First-principles data

According to SCAN, PdAu2Sn4 (R-3m) (remark: doubtful: it includes the strain energy of another functional's geometry) has an E_form of -0.3 eV per atom.
At the PBEsol level, C12H30I4N2 (C2/m) (at 6 GPa) shows a mean electronic dielectric constant ε∞ of 4.464 and an orientationally averaged refractive index in the long-wavelength limit of 2.113.
At the PET-OMat-S (machine-learned potential) level, Ge3SiC2 (Cm, no. 8) (at 5 GPa) shows a cell volume per atom of 14 Å3/atom.
According to HSE06, Li2MnSiSe4 (I-42m, no. 121) has a maximum site-projected spin moment of 4.459 Bohr magnetons.
According to LDA, VGaF3 (Pm-3m) (remark: doubtful: it includes the strain energy of another functional's geometry) has an E_form of -2.1 eV per atom.
According to PBEsol, Co4Pt5Cu (P4/mmm, no. 123) (+1% biaxial strain in the (001) plane) has an out-of-plane strain normal to (001) of -1.190 %.
At the HSE06 level, Na2AgTlF6 (R3, no. 146) (-1% biaxial strain in the (11-20) plane) (remark: doubtful) shows a hole effective mass (harmonic mean over directions) of 5.662 m0.
According to PBEsol, SmAuO2 (R-3m, no. 166) has a net magnetization of 1.2 μB per atom.
According to HSE06, Cu3VSe2Te2 (I-4m2) has a configurational energy (Cmm2 ordering taken as zero) of 5.083 meV atom⁻¹.
According to HSE06, KAlO2 (Pbca) (+0.8% biaxial strain in the (001) plane) has a computed band gap Eg of 5.8 eV.
According to PBEsol, SnBe3S3Se (Pmm2, no. 25) (remark: without LO-TO splitting) has an ω_max(Γ) of 606 cm⁻¹.
At the r2SCAN level, Mg2In2O5 (P63/mmc, no. 194) (remark: doubtful) shows a hole effective mass (harmonic mean over directions) of 3.505 m0.
According to SCAN, NbO (Pm-3m, no. 221) (-1.5% uniaxial strain along [111]) has a DOS near EF (about ±0.2 eV) of 0.330 states/eV per atom.
According to HSE06+D3, C3H5NTe2 (P-1) (at 1 GPa) has a cell volume per atom of 14 Å3/atom.
According to PBEsol+DMFT, CuPtI6 (C2/m, no. 12) has a long-time d-shell moment in the paramagnet (maximum over sites) of 0.008 Bohr magnetons, a largest instantaneous d-shell moment m_inst of 0.160 Bohr magnetons and a mass enhancement factor of 1.000.
According to PBEsol, Hf2Co3NiSi4 (C222, no. 21) has a Debye temperature derived from elastic moduli of 479.2 K.
According to r2SCAN, CaCdCu4O6 (Pmm2, no. 25) (+1% biaxial strain in the (001) plane) has a longest O bond length in the first coordination shell of 2.040 Å and an out-of-plane strain normal to (001) of -1.288 %.
Experiment gives unstrained BN (zincblende, F-43m) a band gap of 6.4 eV (300 K). At the PBEsol level, BN (F-43m) (+2% biaxial strain in the (111) plane) shows a computed band gap Eg of 4.2 eV.
At the HSE06 level, Sr2Os4GeP3 (Amm2) shows a computed band gap Eg of 0.0 eV.
According to PET-OMat-S (machine-learned potential), Hf2Mn (I4/mmm, no. 139) has a lowest zone-center optical phonon frequency (negative if imaginary) of 82.90 cm⁻¹.
According to rMS-RPBEl, WMn2Al (P4/mmm, no. 123) has a DOS near EF (about ±0.2 eV) of 0.804 states/eV per atom, an average vF of 2.013 10⁵ m/s and a maximum site-projected spin moment of 0.506 Bohr magnetons.
At the WC level, Ru2PO5 (I41/amd, no. 141) shows a DOS near EF (about ±0.4 eV) of 0.200 states/eV per atom.
According to rVV10, Bi2PTe3 (Cm, no. 8) has a cell volume per atom of 33 Å3/atom.
At the rVV10 level, C8H6F4 (P-1, no. 2) shows a computed Eg^dir of 3.696 eV.
At the HSE06 level, CdHfO3 (R3c) (R3 order with 100% unlike pairs) shows a cell volume per atom of 13 Å3/atom.
According to PBEsol, La2Nb2O7 (C2/m) has a DOS near EF (about ±0.4 eV) of 0.524 states/eV per atom.
According to HLE17, Hg2GeSiAs4 (P1, no. 1) has a DOS near EF (about ±0.4 eV) of 0.224 states/eV per atom.
According to HSE06, SrIrRhO6 (P-31m, no. 162) (remark: doubtful: the run may have ended in a false, metastable or unconverged electronic or spin state) has a computed band gap Eg of 0.0 eV.
At the r2SCAN level, Ta3ZnN (Cmcm, no. 63) (at 6 GPa) shows a cell parameter a of 3.147 Å, a lattice parameter b of 10.65 Å, a lattice constant c of 8.245 Å, a density ρ of 14.95 g/cm^3, an average nearest-neighbor distance of 2.243 Å and a shortest Zn–neighbor distance in the first coordination shell of 2.601 Å.
At the LDA level, PtPd3Co4 (I4/mmm, no. 139) shows a DOS near EF (about ±0.2 eV) of 1.205 states/eV per atom, a degree of spin polarisation around EF of -73.70 % and a maximum site-projected spin moment of 1.800 Bohr magnetons.
At the PBEsol level, Mg2TiCd (P4/mmm, no. 123) shows a cell volume per atom of 19 Å3/atom.
At the r²SCAN-L level, Sn2SSe3 (P3m1, no. 156) (on the lattice of W2SSe3) shows a DOS near EF (about ±0.2 eV) of 0.540 states/eV per atom.